{"compound": "orthorhombic Ba2PdAg3", "space_group": "Fmmm", "method": "r²SCAN", "permittivity at 633 nm (ε1)": -2.1, "permittivity at 633 nm (ε2)": 12}